Computed values

crystal	space group	method	remark	formation energy referenced to the R-3 phases of BiI3 and SbI3 [meV/atom]
BiSb3I12	R3, #146	DFT-HSE06	doubtful: it includes the strain energy of another functional's geometry	0.492